Simulation summary

When Ti5NbC6 (P-3m1) (-1.5% [0001] uniaxial strain) is calculated with PET-MAD-S 1.6 (machine-learned potential), the strain energy per atom is 2.993 meV/atom and the uniaxial stress (tension positive) is -6.003 GPa.
When MgSiO3 post-perovskite (ε = +2% along [010], all other strain components zero) is calculated with PET-OMat-S+D3(BJ) (machine-learned potential), the strain energy per atom is 4.187 meV/atom and the uniaxial stress (tension positive) is 8.034 GPa.
We ran r2SCAN+D3(BJ) on AgKF2 (P63/mmc) (+3% equibiaxial strain in (11-20), other strain components zero) and found that its strain energy per atom is 10.34 meV/atom and its average in-plane normal stress (+ tensile, − compressive) is 3.217 GPa.
We ran DFT (r2SCAN) on Pt2RbKCs2C4 (Cm) (-3% equibiaxial strain in (010), other strain components zero) and found that its strain energy per atom is 29.73 meV/atom and its average in-plane normal stress (+ tensile, − compressive) is -6.219 GPa.
We ran PET-OMat-S (machine-learned potential) on GaAs (P42/mnm) (+3.6% isotropic strain within the (001) plane) and found that its strain energy per atom is 20.65 meV/atom and its average in-plane normal stress (+ tensile, − compressive) is 3.462 GPa.
We ran EAM (force field) on AlPd2Mg2 (Immm) (+1% [001] uniaxial strain) (remark: doubtful: it relaxed to a cell whose proportions differ from the given one's by over 8%) and found that its strain energy per atom is 0.353 meV/atom and its uniaxial stress (tension positive) is 0.595 GPa.
We ran DFT (r2SCAN) on In2Ba3O6 (I4/mmm) (-2% isotropic strain within the (110) plane) and found that its strain energy per atom is 9.051 meV/atom and its average in-plane normal stress (+ tensile, − compressive) is -4.293 GPa.
We ran DFT (r2SCAN) on SnPb3O6 (R-3) (ε = +2% along [11-20], all other strain components zero) and found that its strain energy per atom is 3.472 meV/atom and its uniaxial stress (tension positive) is 3.783 GPa.
We ran PET-MAD-S 1.6 (machine-learned potential) on Al3GaN3P (Cm) (+3% isotropic strain within the (010) plane) and found that its strain energy per atom is 21.55 meV/atom and its average in-plane normal stress (+ tensile, − compressive) is 8.683 GPa.
When D019 GaFe3 (+0.8% isotropic strain within the (10-10) plane) is calculated with hybrid DFT (HSE06) (remark: doubtful), the strain energy per atom is 1.263 meV/atom and the average in-plane normal stress (+ tensile, − compressive) is 1.634 GPa.
When WRb3O3F3 (R3) (shear strain of +3% between the [1-100] and [11-20] directions) is calculated with PET-MAD-S 1.6 (machine-learned potential), the strain energy per atom is 0.515 meV/atom and the τ is 0.311 GPa.
We ran mBEEF on half-Heusler TiPtGe (F-43m) (+1.6% biaxial strain in the (001) plane, other dimensions held) and found that its strain energy per atom is 9.677 meV/atom and its average in-plane normal stress (+ tensile, − compressive) is 5.684 GPa.